Formula & Symmetry & System & Theory & Remark & Result \\
\hline
Ba2TiRuO6 & P4/mmm & - & TPSS & doubtful: it includes the strain energy of another functional's geometry & formation enthalpy -2.48 eV per atom \\
Sb$_{2}$SeTe$_{2}$ & - & two-dimensional (2D) nanosheet, bilayer, one layer rotated by 180°, Te directly above Sb & PBE+D3(BJ) & doubtful & ionization potential (IP) 5.26 eV \\
InGaSeTe & - & two-dimensional (2D) nanosheet, bilayer, one layer rotated by 180°, Se directly above Te & PBE+D3(BJ) & - & a-axis lattice constant 4.034 Å; mean nearest-neighbor separation 2.637 Å; vertical distance between the top and bottom atoms 14.34 Å; center-to-center interlayer distance 9.094 Å \\
calcite-type AlBO3 & R-3c & - & GGA-PBEsol & - & calculated band-gap energy 5.76 eV \\
monoclinic CsKPtC$_{2}$ & P2/c & periodic 2/2 multilayer & HSE06@PBE & - & calculated band-gap energy 1.93 eV \\
NbNBr & - & two-dimensional (2D) nanosheet, bilayer, one layer rotated by 180°, Br directly above Br & DFT-LDA & - & density of states within about 0.2 eV of the Fermi energy 1.248 states/eV per atom \\
silicon ditelluride & - & two-dimensional (2D) nanosheet, bilayer, one layer rotated by 180°, Te directly above Te & DFT-LDA & - & calculated band-gap energy 0.00 eV \\
orthorhombic TiCoPtAl & Pmmm & - & LDA (VWN) & doubtful: the average over energy may be far from the value at the Fermi level itself, and can even change the other way & density of states within about 0.4 eV of the Fermi energy 1.014 states/eV per atom \\